Simulation summary

Mn5Co [P-62m], (10-10) surface, 3.7 Å film by PBEsol+DMFT -> largest paramagnetic-state d-shell local moment at long times 2.949 μB, maximum equal-time d-shell moment 3.281 μB